NbMoCo2Si2 in Pmn21 by PET-OMat-S (machine-learned potential) => average volume per atom 13.0 Å³ per atom
TaNb2As in I-4 by r2SCAN => average volume per atom 17.3 Å³ per atom
HfZrAl₃ in C2, no. 5 by PBEsol => average volume per atom 18.0 Å³ per atom
Hf₂N₂O in I4/mmm, no. 139 by r2SCAN => average volume per atom 17.3 Å³ per atom